Simulation summary

ZrTa$_{2}$C$_{3}$ in P-3m1, +1.6% uniaxial strain along [0001] / PBEsol (remark: without LO-TO splitting) / highest phonon wavenumber at q = 0 (without LO–TO splitting) 654 1/cm
Ba$_{2}$ZrTiO$_{6}$ in Fm-3m, +1.5% uniaxial strain along [110], other dimensions held / PET-OMat-S+D3(BJ) (machine-learned potential) (remark: without LO-TO splitting) / highest phonon wavenumber at q = 0 (without LO–TO splitting) 749 1/cm
YCd$_{3}$ in Fm-3m, at 2 GPa / r2SCAN (remark: without LO-TO splitting) / highest phonon wavenumber at q = 0 (without LO–TO splitting) 167 1/cm
B$_{2}$NP in Cmm2, at 6 GPa / PET-OMAD-S+D3(BJ) (machine-learned potential) (remark: without LO-TO splitting) / highest phonon wavenumber at q = 0 (without LO–TO splitting) 1277 1/cm